According to PBEsol, a RuAl2(10-10) slab in No. 164 (4.9 Å film) has a surface energy of 1.70 J/m². According to PBE+D3(BJ), a Ga3AlAs4(0 1 0) slab in No. 8 (6.1 Å film) (remark: doubtful: it includes the strain energy of another functional's geometry) has a surface energy of 0.90 J/m². According to PBEsol, a ZrPtSi(0 0 1) slab in No. 62 (15.1 Å film) has a surface energy of 2.60 J/m². At the r2SCAN level, a ThCr2Si2-type BaRh2As2(1 0 1) slab in No. 139 (3.8 Å film) shows a surface energy of 1.00 J/m². According to SevenNet-0 (machine-learned potential), the (11-20) surface of AlTaCSi in R3m (9.1 Å film) has a surface energy of 1.79 J/m². According to r2SCAN, the (0001) surface of dhcp Al in P63/mmc (7.1 Å film) has a surface energy of 0.89 J/m². Experiment gives Al (fcc, Fm-3m) a mean surface energy of 1.169 J/m² (polycrystal, ultrasonic measurement). At the LDA level, a Si3C(1 1 0) slab in No. 44 (9.7 Å film) (remark: doubtful: it includes the strain energy of another functional's geometry) shows a surface energy of 1.72 J/m². At the MEAM (force field) level, a CoPd(0 0 1) slab in No. 227 (5.6 Å film) shows a surface energy of 1.99 J/m².